{"compound": "NbCo5Al4", "space_group": "P4/mmm", "method": "r2SCAN", "worst-axis ρ0λ [×10⁻¹⁶ Ω m²]": 32.6}
{"compound": "Y5Fe2Bi", "space_group": "I4/mcm", "method": "r2SCAN", "number of 6p electrons per bismuth atom in filled states": 3.9, "Bi 6p-band center vs. EF (occupied states) [eV]": -3.06}
{"compound": "tetragonal Pt8In2As", "space_group": "P4/mmm, no. 123", "method": "r2SCAN", "cell volume per atom [Å³ per atom]": 16.3}
{"compound": "Ag2AsTeS4", "space_group": "P1", "method": "r2SCAN+rVV10", "average Bader charge of Ag [e]": 0.45, "average Bader charge of As [e]": 0.83, "average Bader charge of Te [e]": 0.77, "average Bader charge of S [e]": -0.63}
{"compound": "tetragonal PaCuP2", "space_group": "I4/mmm, no. 139", "method": "r2SCAN", "interband part of Im ε(ω) at a photon energy of 0.5 eV": 55, "interband part of Im ε(ω) at a photon energy of 0.75 eV": 27, "interband part of Im ε(ω) at a photon energy of 1 eV": 22, "interband part of Im ε(ω) at a photon energy of 1.25 eV": 16, "interband part of Im ε(ω) at a photon energy of 1.5 eV": 18, "interband part of Im ε(ω) at a photon energy of 2 eV": 22}
{"compound": "orthorhombic HfZr5In6", "space_group": "Immm, no. 71", "method": "r2SCAN", "nearest-neighbour bond length d(Hf–Zr) [angstrom]": 3.12, "nearest-neighbour bond length d(Zr–In) [angstrom]": 3.12, "nearest-neighbour bond length d(Hf–In) [angstrom]": 3.13}
{"compound": "tetragonal Zr2VPtN", "space_group": "P4/mmm, no. 123", "method": "r2SCAN", "average Bader charge of Zr [e]": 1.73, "average Bader charge of V [e]": 0.97, "average Bader charge of Pt [e]": -2.46, "average Bader charge of N [e]": -1.98}
{"compound": "Ni5Sn", "space_group": "Cmmm", "method": "r2SCAN", "dNN(Ni–Ni) [angstrom]": 2.44, "nearest-neighbour bond length d(Ni–Sn) [angstrom]": 2.58}